Simulation summary

With r2SCAN+rVV10, we obtain for PtSeTe (P3m1) (at 0.5 GPa) a mean density of states in a window of roughly ±0.2 eV centred on EF of 0.291 states/eV per atom and a ⟨vF⟩ of 5.061 10⁵ m/s.
With DFT (PBE), we obtain for NbAg (P4/mmm) a mean density of states in a window of roughly ±0.2 eV centred on EF of 0.931 states/eV per atom and a ⟨vF⟩ of 5.487 10⁵ m/s.
With r2SCAN+rVV10, we obtain for Zr4CoAu (I422) a mean density of states in a window of roughly ±0.2 eV centred on EF of 1.164 states/eV per atom.
With DFT (PBE), we obtain for CoRh (P3m1) a mean density of states in a window of roughly ±0.2 eV centred on EF of 1.316 states/eV per atom, a spin polarization P close to the Fermi level of -17.09 % and a maximum site-projected spin moment of 1.819 Bohr magnetons.
Calculations on ordered Si0.5Sn0.5 (Cm) with DFT (LDA) yield a mean density of states in a window of roughly ±0.2 eV centred on EF of 0.041 states/eV per atom.
With DFT (LDA), we obtain for cubic CaNbO3 (remark: doubtful) a mean density of states in a window of roughly ±0.2 eV centred on EF of 0.236 states/eV per atom.
With DFT (PBEsol), we obtain for AuPd3 (Pm-3m) (on the lattice of AuAg3) a mean density of states in a window of roughly ±0.2 eV centred on EF of 1.392 states/eV per atom.
Calculations on CrFeAl2Ge2 (P-4m2) with DFT (PBEsol) yield a mean density of states in a window of roughly ±0.2 eV centred on EF of 0.443 states/eV per atom, a spin polarization P close to the Fermi level of -26.25 % and a maximum site-projected spin moment of 1.805 Bohr magnetons.
Calculations on In2B2P3As (Pmm2) (+0.75% (100) biaxial strain) with DFT (PBEsol) yield a mean density of states in a window of roughly ±0.2 eV centred on EF of 0.120 states/eV per atom, an E_strain of 1.117 meV atom⁻¹ and an average in-plane stress (tensile positive) of 1.237 GPa.
With DFT (PBEsol), we obtain for A15 V3Al a mean density of states in a window of roughly ±0.2 eV centred on EF of 1.842 states/eV per atom, a spin polarization P close to the Fermi level of 1.81 % and a maximum site-projected spin moment of 0.125 Bohr magnetons.
Calculations on Heusler TiRu2Al with DFT (PBE) yield a mean density of states in a window of roughly ±0.2 eV centred on EF of 0.902 states/eV per atom and a ⟨vF⟩ of 3.298 10⁵ m/s.
Calculations on Zr2CrB2 (P4/mbm) (+3% (001) biaxial strain) with DFT (PBE) (remark: not the ground state) yield a mean density of states in a window of roughly ±0.2 eV centred on EF of 0.690 states/eV per atom, a spin polarization P close to the Fermi level of -48.65 %, a maximum site-projected spin moment of 1.149 Bohr magnetons, an E_strain of 25.23 meV atom⁻¹ and an average in-plane stress (tensile positive) of 9.863 GPa.
Calculations on CoNiCuAl (I-4m2) with DFT (PBEsol) yield a mean density of states in a window of roughly ±0.2 eV centred on EF of 1.188 states/eV per atom, a ⟨vF⟩ of 1.851 10⁵ m/s, a spin polarization P close to the Fermi level of -62.23 %, a maximum site-projected spin moment of 0.681 Bohr magnetons, a Drude ħω_p (rms average over x, y and z) of 4.226 eV and an ωp (basal plane) of 3.766 eV.
Calculations on L10 MgIn (+2% biaxial strain parallel to (110), zero out-of-plane strain) with DFT (PBE) yield a mean density of states in a window of roughly ±0.2 eV centred on EF of 0.434 states/eV per atom, a ⟨vF⟩ of 12.37 10⁵ m/s, an E_strain of 5.185 meV atom⁻¹ and an average in-plane stress (tensile positive) of 1.720 GPa.
With DFT (PBE), we obtain for antifluorite Ir2P a mean density of states in a window of roughly ±0.2 eV centred on EF of 0.306 states/eV per atom and a ⟨vF⟩ of 9.747 10⁵ m/s.
Calculations on Fe3PtCo (P4mm) with DFT (PBEsol) (remark: doubtful) yield a mean density of states in a window of roughly ±0.2 eV centred on EF of 0.739 states/eV per atom and a spin polarization P close to the Fermi level of -35.08 %.
With DFT (PBEsol), we obtain for HfNb2N3 (I4/mmm) a mean density of states in a window of roughly ±0.2 eV centred on EF of 0.364 states/eV per atom.
With PBE+D3(BJ), we obtain for InSbTe3 (C2/m) (with the lattice vectors of BiSbTe3) a mean density of states in a window of roughly ±0.2 eV centred on EF of 0.502 states/eV per atom.
Calculations on IrCu (R-3m) (with the lattice vectors of CoCu) with DFT (PBEsol) yield a mean density of states in a window of roughly ±0.2 eV centred on EF of 0.927 states/eV per atom and a ⟨vF⟩ of 4.313 10⁵ m/s.
Calculations on NaMoSe3 (Pm-3m) with DFT (LDA) yield a mean density of states in a window of roughly ±0.2 eV centred on EF of 0.707 states/eV per atom, a Hill shear modulus of 23.49 GPa, an isotropic Young's modulus in the Voigt–Reuss–Hill (VRH) scheme of 64.14 GPa, a stiffness matrix element C11 of 129.8 GPa, a stiffness matrix element C12 of 54.30 GPa and a stiffness matrix element C44 of 16.92 GPa.
With DFT (r2SCAN), we obtain for CoPt2Ni (Pmmm) (+3% (100) biaxial strain) a mean density of states in a window of roughly ±0.2 eV centred on EF of 0.901 states/eV per atom, a ⟨vF⟩ of 3.689 10⁵ m/s, a spin polarization P close to the Fermi level of -62.67 % and a maximum site-projected spin moment of 2.193 Bohr magnetons.
Calculations on Li2AuAgSn2 (P-6m2) (-1% (0001) biaxial strain) with RPBE+D3 yield a mean density of states in a window of roughly ±0.2 eV centred on EF of 0.277 states/eV per atom, an E_strain of 2.116 meV atom⁻¹ and an average in-plane stress (tensile positive) of -1.723 GPa.
Calculations on a two-dimensional (2D) nanosheet of MoReSe4 (isotropic in-plane strain of +1.5%) with DFT (r2SCAN) yield a mean density of states in a window of roughly ±0.2 eV centred on EF of 0.463 states/eV per atom.
Calculations on HgGaSeTe (P4/mmm) with DFT (r2SCAN) yield a mean density of states in a window of roughly ±0.2 eV centred on EF of 0.344 states/eV per atom and a ⟨vF⟩ of 8.891 10⁵ m/s.